We ran rSCAN on tetragonal MnSr2O3Cl (space group P4/nmm, tetragonal) (AFM stacking of FM (100) layers) and found that its largest atomic spin magnetic moment is 3.623 Bohr magnetons.